According to r2SCAN+rVV10, Ru_5 on clean TiN(100) (lowest-energy 3D or upright configuration) has a r_min(Ru-Ru) within the cluster of 2.48 Å, a shortest distance to a surface N atom of 1.99 Å, a sum of the Bader charges of the cluster atoms of -1.05 e, a Hirshfeld-partitioned net spin moment on the supported cluster of 1.5 μB and a cluster–substrate binding energy excluding the relaxation of the detached cluster (positive = bound) of 10.60 eV.